Computed values

With HISS, we obtain for an As dangling bond (backed by one As, one Ga and one In) with Se in place of the As near the interface of Al2O3 on As-terminated In0.5Ga0.5As(001) (0.9 Å into the In0.5Ga0.5As from interface 1, the upper As-terminated (001) face of In0.5Ga0.5As against Al2O3) (remark: one site in one model; a metastable level in HSE06; includes a wider rearrangement of the stack; the same calculation in HSE06 missed its lab check) an E(-1/-2) − E_V, with E_V of In₀.₅Ga₀.₅As of 0.22 eV.